formula  symmetry  case  theory  remark  result
monoclinic Ca₂PtGe₂  C2/m  point defect V_Pt[0], 30-atom cell, chemical potentials of the pure elements  rMS-RPBEl  doubtful: it includes the strain energy of another functional's geometry  formation enthalpy 2.5 eV
Co2GaGe  Fm-3m  (110) surface, 8.1 Å film  LDA  doubtful: it includes the strain energy of another functional's geometry  surface energy per unit area 1.3 J m⁻²
CuCdGaS3  Cm  (010) surface, 3.8 Å film  HSE06  -  ionisation energy 6.0 eV
alpha-tungstia  P4/nmm  point defect Fe_W, with 12.5% iron  PBEsol+SOC  -  net spin magnetisation per cell 3.904 μB; maximum site-projected spin moment 1.788 μB; highest atom-resolved orbital moment mL in absolute value 0.025 μB